DFT results

Sc2AlB3N6 (P31m) by HSE06 (remark: doubtful: it includes the strain energy of another functional's geometry) => enthalpy of mixing ΔH_mix from the P3m1 end members AlBN2 and ScBN2 15.50 meV atom⁻¹